Q: What does r2SCAN+rVV10 give for Au-197 Mossbauer data on Au1 Br6 Sb1 Tl2 (P1)?
A: The quadrupole splitting (Au) is -3.64 mm/s, the field gradient Vzz (Au) is -34.1 ×10²¹ V/m² and the field gradient's asymmetry (Au) is 0.21.

Q: What does r²SCAN give for the 193Ir Mössbauer spectrum of YIr2Ga2 (I4/mmm)?
A: The quadrupole splitting (Ir) is 2.10 mm/s, the field gradient Vzz (Ir) is 13.6 ×10²¹ V/m² and the field gradient's asymmetry (Ir) is 0.00.